Computed values

Q: What does r2SCAN+rVV10//rev-vdW-DF2 give for adsorbed H atom on I-precovered Ir(111), I precoverage 5.8 × 10¹⁴ cm⁻² (simulation cell of 1.03 nm² in the surface plane) (remark: the same calculation in rev-vdW-DF2 missed its lab check on clean surfaces)?
A: The E$_f$ [reference species: H$_2$(g)] is -0.60 eV and the shift in adsorption energy vs. the clean surface (positive if weaker) is 0.02 eV.

Q: What does RPBE//rev-vdW-DF2 give for SiH$_2$N(C(CH$_3$)(NCH$_3$))(CH$_3$)* on NiSi(111) (Ni/Si termination) (remark: the same calculation in rev-vdW-DF2 missed its lab check)?
A: The E$_f$ (vs. CH$_4$(g), NH$_3$(g), SiH$_4$(g), H$_2$(g)) is 4.55 eV.